DFT results

At the PET-OMat-S (machine-learned potential) level, Zr5Cr (P4/mmm) (remark: without LO-TO splitting) shows an ω_max(Γ) of 177 cm^-1.
At the r2SCAN level, Rb2CsKAg4S4 (C2/m) (biaxial ε_∥ = +1%, (100) plane) (remark: without LO-TO splitting) shows an ω_max(Γ) of 260 cm^-1.